electron-attachment-induced fragmentation of vapor-phase CoOBr2 into CoOBr⁻ and neutral Br; B2GP-PLYP-D3(BJ)//ωB97X-D3(BJ) (remark: not checked against measurements); thermochemical threshold energy at 0 K -2.21 eV
the gas-phase dissociative electron attachment e⁻ + SeMe(CF3) → Se(CF3)⁻ + CH3; CCSD(T)//ωB97X-D3(BJ) (remark: not checked against measurements); thermochemical threshold energy at 0 K -0.15 eV
gas-phase dissociative electron attachment e⁻ + HfPhCl3 → HfCl3⁻ + Ph; B2GP-PLYP-D3(BJ)//ωB97X-D3(BJ) (remark: not checked against measurements); thermochemical threshold energy at 0 K 2.66 eV
the gas-phase dissociative electron attachment e⁻ + Si(O)H(OH) → SiH(OH)⁻ + O; r²SCAN-D4//ωB97X-D3(BJ) (remark: not checked against measurements); thermochemical threshold energy at 0 K 5.90 eV
dissociative attachment of a free electron to an isolated ZrH molecule producing Zr and H⁻; ωB97M-V//ωB97X-D3(BJ) (remark: not checked against measurements; a ground state's spin is unsure; an atom's spin-orbit lowering may be too small); thermochemical threshold energy at 0 K 1.74 eV
gas-phase dissociative ionization e⁻ + SiF(NMe2)2 → Si(NMe2)2⁺ + F + 2 e⁻; PBE0-D3(BJ)//ωB97X-D3(BJ) (remark: not checked against measurements); thermochemical threshold energy at 0 K 12.01 eV
the gas-phase dissociative ionization e⁻ + GaS → Ga⁺ + S + 2 e⁻; CCSD(T)//ωB97X-D3(BJ) (remark: not checked against measurements); thermochemical threshold energy at 0 K 9.49 eV
electron-impact ion-pair formation from gas-phase SO2H2 giving S(O)H2⁺ and O⁻; PBE0-D3(BJ)//ωB97X-D3(BJ) (remark: not checked against measurements); thermochemical threshold energy at 0 K 12.90 eV
electron-impact ion-pair formation from gas-phase W(CO)2(N2) producing W(CO)(N2)⁻ and CO⁺; PBE0-D3(BJ)//ωB97X-D3(BJ) (remark: not checked against measurements); thermochemical threshold energy at 0 K 15.26 eV
electron-impact ion-pair formation from gas-phase FeF2(CO)2 giving FeF(CO)2⁺ and F⁻; ωB97M-V//ωB97X-D3(BJ) (remark: not checked against measurements); thermochemical threshold energy at 0 K 8.84 eV
the gas-phase dissociative electron attachment e⁻ + WH2F → WH2⁻ + F; ωB97M-V//ωB97X-D3(BJ) (remark: not checked against measurements); thermochemical threshold energy at 0 K 5.13 eV
gas-phase dissociative electron attachment e⁻ + Mo(iPrCp)H → MoH⁻ + iPrCp; ωB97M-V//ωB97X-D3(BJ) (remark: not checked against measurements; a ground state's spin is unsure); thermochemical threshold energy at 0 K 2.59 eV
gas-phase dissociative electron attachment e⁻ + GaMeF2 → GaMeF + F⁻; PBE0-D3(BJ)//ωB97X-D3(BJ) (remark: not checked against measurements); thermochemical threshold energy at 0 K 2.10 eV
gas-phase dissociative ionization e⁻ + tmeda → CH3NCH2CH2N(CH3)2⁺ (rearranged) + CH3 + 2 e⁻, parent molecule: tetramethylethylenediamine; B2GP-PLYP-D3(BJ)//ωB97X-D3(BJ) (remark: this method's mean absolute error is over its lab check's limit); thermochemical threshold energy at 0 K 7.97 eV
electron-attachment-induced fragmentation of vapor-phase HfO2 into HfO⁻ and neutral O; PBE0-D3(BJ)//ωB97X-D3(BJ) (remark: not checked against measurements); thermochemical threshold energy at 0 K 4.74 eV
electron-attachment-induced fragmentation of vapor-phase SCl3 into SCl2⁻ and neutral Cl; B2GP-PLYP-D3(BJ)//ωB97X-D3(BJ) (remark: not checked against measurements); thermochemical threshold energy at 0 K -1.40 eV
reaction HfCl2(NH2)(g) + e⁻ → HfCl2⁺(g) + NH2⁻(g) + e⁻; r²SCAN-D4//ωB97X-D3(BJ) (remark: not checked against measurements); thermochemical threshold energy at 0 K 11.46 eV
gas-phase dissociative ionization e⁻ + SiMe(OMe) → SiMe + OCH3⁺ (rearranged) + 2 e⁻; r²SCAN-D4//ωB97X-D3(BJ) (remark: not checked against measurements); thermochemical threshold energy at 0 K 11.90 eV
gas-phase EI fragmentation GeCl2Br2 + e⁻ → [GeClBr2]⁺ + Cl + 2e⁻; r²SCAN-D4//ωB97X-D3(BJ) (remark: not checked against measurements); thermochemical threshold energy at 0 K 11.91 eV
electron attachment to an isolated (SiH3)2O molecule with dissociation into neutral SiH3 and the SiH3O⁻ anion; PBE0-D3(BJ)//ωB97X-D3(BJ) (remark: not checked against measurements); thermochemical threshold energy at 0 K 2.15 eV
gas-phase EI fragmentation GaH2(OH) + e⁻ → [GaH(OH)]⁺ + H + 2e⁻; r²SCAN-D4//ωB97X-D3(BJ) (remark: not checked against measurements); thermochemical threshold energy at 0 K 10.64 eV
dissociative electron capture by gaseous Ge(O)H2 to give GeH2 + O⁻; CCSD(T)//ωB97X-D3(BJ) (remark: not checked against measurements); thermochemical threshold energy at 0 K 3.24 eV
gas-phase ion-pair formation e⁻ + HfCl3(dmp) → HfCl3⁻ + dmp⁺ (rearranged) + e⁻, dmp: 3-dimethylaminopropyl; PBE0-D3(BJ)//ωB97X-D3(BJ) (remark: not checked against measurements); thermochemical threshold energy at 0 K 7.86 eV
process ZrF2Cl2(g) + e⁻ → ZrFCl2(g) + F⁺(g) + 2e⁻; B2GP-PLYP-D3(BJ)//ωB97X-D3(BJ) (remark: not checked against measurements); thermochemical threshold energy at 0 K 23.92 eV
gas-phase dissociative electron attachment e⁻ + thiophene → C4H3S (SMILES [c]1ccsc1) + H⁻; CCSD(T)//ωB97X-D3(BJ) (remark: not checked against measurements); thermochemical threshold energy at 0 K 4.21 eV
the gas-phase ion-pair formation e⁻ + iPrCpH → C8H11⁺ (SMILES C[C](C)C1=CC=CC1) + H⁻ + e⁻, parent molecule: 1-isopropylcyclopentadiene; CCSD(T)//ωB97X-D3(BJ) (remark: not checked against measurements); thermochemical threshold energy at 0 K 9.00 eV
gas-phase dissociative ionization e⁻ + nPrCOOH → CH3CH2CHC(O)OH⁺ (rearranged) + H + 2 e⁻, parent molecule: butyric acid; CCSD(T)//ωB97X-D3(BJ); thermochemical threshold energy at 0 K 10.70 eV
gas-phase dissociative ionization e⁻ + Zr(NMe2)4 → Zr(NMe2)3 + NMe2⁺ + 2 e⁻; ωB97M-V//ωB97X-D3(BJ) (remark: not checked against measurements; a ground state's spin is unsure; the ion is taken intact, though it has a lower isomer); thermochemical threshold energy at 0 K 12.61 eV
gas-phase ion-pair formation e⁻ + nacnac → CH3NC(CH3)CHC(CH3)NCH2⁺ + H⁻ + e⁻, parent molecule: the neutral radical of the N,N'-dimethyl-2,4-pentanediiminato ligand; B2GP-PLYP-D3(BJ)//ωB97X-D3(BJ) (remark: not checked against measurements; spin-contaminated); thermochemical threshold energy at 0 K 8.89 eV
gas-phase dissociative ionization e⁻ + BMe3(OH2) → BMe2(OH2)⁺ + CH3 + 2 e⁻; ωB97M-V//ωB97X-D3(BJ) (remark: not checked against measurements); thermochemical threshold energy at 0 K 8.83 eV
gas-phase EI fragmentation CHF2OCH3 + e⁻ → [CH3OCF2]⁺ + H + 2e⁻, parent molecule: difluoromethyl methyl ether; B2GP-PLYP-D3(BJ)//ωB97X-D3(BJ) (remark: this method's mean absolute error is over its lab check's limit); thermochemical threshold energy at 0 K 11.51 eV
gas-phase dissociative electron attachment e⁻ + Pt(MeCp)Me3 → PtMe3 + MeCp⁻; r²SCAN-D4//ωB97X-D3(BJ) (remark: not checked against measurements); thermochemical threshold energy at 0 K 1.48 eV